Computed values

At the DFT (r2SCAN) level, a neutral silicon self-interstitial in ordered PtGe0.5Si0.5 in Pm (32-atom supercell, referenced to the pure elements) shows a formation energy of 3.7 eV.